Calculated properties

Compound, Space group, Theory, Result
LiSrP, P-6m2, HSE06, theoretical direct band gap 1.766 eV
MgZn4STe4, "I-4, No. 82", PBEsol, lowest ω_opt(Γ) (< 0 if imaginary) 60.85 cm^-1; average high-frequency dielectric constant 7.912; isotropically averaged refractive index n(λ → ∞) 2.813